Formula, Space group, Functional, Density [g/cm^3], Energy above the convex hull of competing phases [meV/atom], Cohesive energy [eV atom⁻¹]
TlCu2O2, Pbcm, r²SCAN, 7.94, 56, 3.73